ordered In0.125Ga0.875As (space group F-43m), In 3d, reference: indium, in space group 139 by DFT-r2SCAN → binding energy with respect to the top of the valence band 443.84 eV, core-level shift -0.06 eV, initial-state term of the binding energy shift ΔEB -0.58 eV, relaxation contribution to the binding energy shift 0.52 eV